Calculated properties

formula & system & functional & static dielectric constant \\
\hline
orthorhombic barium indate & -1% biaxial strain in the (001) plane & r²SCAN & 14 \\